[r2SCAN+rVV10] vanadium telluride VTe2 (space group C2/m): axial thermal expansivity (1/a)(da/dT) at 300 K = 59.0 ppm/K, αb (300 K) = -11.4 ppm/K, linear thermal expansion coefficient along the c axis at 300 K = -0.5 ppm/K